## SbSiTe3 (#148)
MPB, on r2SCAN+rVV10 with the gap of HSE06 results
remark: the shortest wavelength that was tried
minimum wavelength for anomalous GVD in a waveguide: 1493 nm

## Mg2Sn3O8 (#186)
r2SCAN+U with the gap of HSE06 results
minimum wavelength for anomalous GVD in a waveguide: 633 nm

## BaZrTeO6 (#163)
MPB, on r2SCAN with the gap of HSE06 results
minimum wavelength for anomalous GVD in a waveguide: 636 nm

## CdI2-type germanium(II) iodide (#164), gap: HSE06
MPB, on r2SCAN with the gap of HSE06 results
minimum wavelength for anomalous GVD in a waveguide: 757 nm

## NaTaN2 (#166)
MPB, on r2SCAN+rVV10 with the gap of HSE06 results
minimum wavelength for anomalous GVD in a waveguide: 708 nm

## tetragonal barium molybdate(VI)
MPB, on r2SCAN with the gap of HSE06 results
minimum wavelength for anomalous GVD in a waveguide: 652 nm

## weberite-type La3TaO7 (#63)
MPB, on r2SCAN with the gap of HSE06 results
minimum wavelength for anomalous GVD in a waveguide: 586 nm

## Os2Ge3 (#60)
MPB, on r2SCAN with the gap of HSE06 results
remark: the shortest wavelength that was tried
minimum wavelength for anomalous GVD in a waveguide: 1079 nm

## CaPbTe2 (P4/mmm)
MPB, on r2SCAN+rVV10 with the gap of HSE06 results
remark: the shortest wavelength that was tried
minimum wavelength for anomalous GVD in a waveguide: 989 nm

## MgAl2O4 spinel (Fd-3m), gap: G0W0
MPB, on r2SCAN with the gap of G₀W₀@r2SCAN results
minimum wavelength for anomalous GVD in a waveguide: 533 nm

## ZrSi2O6 (#15)
MPB, on r2SCAN with the gap of HSE06 results
minimum wavelength for anomalous GVD in a waveguide: 631 nm

## SrCaSi (Pnma)
MPB, on r2SCAN with the gap of HSE06 results
minimum wavelength for anomalous GVD in a waveguide: 1615 nm